Calculated properties

Calculations on La on Zr's site next to Si on Zr's site in monoclinic ZrO2 (space group P21/c) (charge 0, spin 1/2, about C1 symmetry, nucleus: Zr with 7 O at 2.03 to 2.24 Å, 2.22 Å from the atom with the most spin) with DFT-HSE06 (remark: a lower, rearranged state exists; the isotropic part is numerically unsure by about 3 MHz; the isotropic part lacks core polarization) yield a ⁹¹Zr isotropic hyperfine coupling constant of 7.89 MHz.